DFT results

At the HSE06-D3(BJ)//r2SCAN+rVV10 level, the etch step (*Si)2(*SiH)SiCl + HCl(g) → (*Si)(*SiH)SiCl2 + *SiH (HCl breaking the Si-Si back bond) on (2×1)-reconstructed Si(100) carrying one H on every dimer atom (1.18 nm² supercell) (remark: not checked against measurements) shows an adsorption energy of the reactant in the initial state, negative when bound of -0.24 eV.

According to HSE06-D3(BJ)//r2SCAN+rVV10, the reaction Mg(C5H5)2(g) + H* → MgC5H5* + C5H6(g) (exchange with a surface group; the molecule's C atom bonds to the surface group's H atom, and the rest of the molecule stays on the surface) at a surface N atom on hydrogen-covered In0.25Ga0.75N(000-1) (θ_H = 0.75 ML, cell area 1.11 nm²) (remark: not checked against measurements; one random arrangement of the alloy) has a ΔE_ads before reaction (negative if bound) of -1.44 eV, an overall reaction energy, from separated reactants to separated products of -0.07 eV, a ΔE_rxn from the separated reactants to the adsorbed products, prior to desorption of -0.66 eV and a desorption energy E_des (gaseous product) of 0.59 eV.